Y₆SbAs₃Se₂ (C2/m, No. 12) was studied in r2SCAN+rVV10, where its interband part of Im ε(ω) at a photon energy of 3 eV equals 8.7 and its interband part of Im ε(ω) at a photon energy of 5 eV equals 8.8.
SnCoTh (P6̄2m, No. 189) was studied in r2SCAN, where its interband part of Im ε(ω) at a photon energy of 0.5 eV equals 13, its interband part of Im ε(ω) at a photon energy of 0.75 eV equals 24, its interband part of Im ε(ω) at a photon energy of 1 eV equals 33, its interband part of Im ε(ω) at a photon energy of 1.25 eV equals 35, its interband part of Im ε(ω) at a photon energy of 1.5 eV equals 31 and its interband part of Im ε(ω) at a photon energy of 2 eV equals 27.
PtMgTe (F4̄3m, No. 216) was studied in r2SCAN, where its interband part of Im ε(ω) at a photon energy of 0.5 eV equals 13, its interband part of Im ε(ω) at a photon energy of 0.75 eV equals 9.3, its interband part of Im ε(ω) at a photon energy of 1 eV equals 8.0, its interband part of Im ε(ω) at a photon energy of 1.25 eV equals 7.6, its interband part of Im ε(ω) at a photon energy of 1.5 eV equals 7.8 and its interband part of Im ε(ω) at a photon energy of 2 eV equals 8.7.
Within r2SCAN, V3C (Pnma) is found to have an interband part of Im ε(ω) at a photon energy of 3 eV of 21 and an interband part of Im ε(ω) at a photon energy of 5 eV of 11.